HfTiBN [No. 160] ((0001) in-plane biaxial strain of -1%) was studied in PET-MAD-S 1.6 (machine-learned potential), where its energy relative to the unstrained structure equals 3.205 meV per atom and its mean biaxial stress (tension positive) equals -4.535 GPa.
Within MACE-MPA-0 (machine-learned potential), intermetallic TaW [No. 65] (under uniaxial strain of -2.25% in the [001] direction, other dimensions fixed) is found to have an energy relative to the unstrained structure of 11.83 meV per atom and a longitudinal stress in uniaxial tension (+) or compression (−) of -10.20 GPa.